Crystal & Symmetry & Functional & Mean Bader charge (Sr) [e] & Mean Bader charge (Os) [e] & Mean Bader charge (O) [e] \\
\hline
Sr3Os2O10 & C2/m & r2SCAN & 1.68 & 2.67 & -1.04 \\